{"compound": "H1 N1 O3 Si2", "space_group": "P2₁", "method": "the RPA on the volume (on r2SCAN's orbitals)", "RPA equilibrium volume [A^3/atom]": 12.09}
{"compound": "O3 Sr4", "space_group": "I-43m", "method": "DFT (r2SCAN)", "mass density [g/cc]": 4.45, "energy relative to the most stable decomposition products [meV atom⁻¹]": 112, "cohesive energy E_c [eV atom⁻¹]": 4.68}
{"compound": "O6 Pd1 Sc2 Sr1", "space_group": "P6₃/mcm", "method": "DFT (r2SCAN)", "volume per atom [A^3/atom]": 14.9}
{"compound": "Au6 Mn1 Zn1", "space_group": "P2₁/m", "method": "DFT (r2SCAN)", "magnetization M [μ_B/atom]": 0.55}
{"compound": "Al2 Be1 N4 Sn2", "space_group": "P2₁/m", "method": "r2SCAN+rVV10", "mass density [g/cc]": 5.10, "energy relative to the most stable decomposition products [meV atom⁻¹]": 75, "cohesive energy E_c [eV atom⁻¹]": 5.08, "density of states at the Fermi level [per eV per atom]": 0.04}
{"compound": "Ba2La2NiAs4", "space_group": "P21/m", "method": "DFT (r2SCAN)", "heat of formation [eV atom⁻¹]": -1.35}
{"compound": "Ti2VGa", "space_group": "Cmcm", "system": "(221) surface", "method": "DFT-PBEsol", "surface energy σ [J m-2]": 2.14}
{"compound": "Ag5 S3", "space_group": "I4/m", "method": "a learned potential, on a structure that the potential relaxed and DFT didn't", "mean atomic volume of the structure optimised with a machine-learned potential and not with DFT [A^3/atom]": 19.72, "MLIP formation energy (MLIP-relaxed structure, no DFT relaxation) [eV atom⁻¹]": -0.016, "MLIP energy above competing phases (MLIP-relaxed structure, no DFT relaxation) [meV atom⁻¹]": 53}
{"compound": "Cu1 N1 Sr1(102) slab", "space_group": "P4₂/mmc", "method": "DFT (r2SCAN)", "work function Φ [eV]": 3.28}
{"compound": "pseudowollastonite-type barium metagermanate", "method": "hybrid DFT (HSE06)", "energy cost of O₂ loss [eV per molecule]": 5.96, "mass of O₂ liberated in step 1 per unit mass of starting material [%]": 6.2}
{"compound": "MgFeCo2", "space_group": "R-3m", "method": "DFT (r2SCAN)", "volume per atom [A^3/atom]": 13.4}
{"compound": "Ca1 Cr1 O6 Sr1 Ti1", "space_group": "Pc", "method": "r2SCAN+U", "magnetization M [μ_B/atom]": 0.00}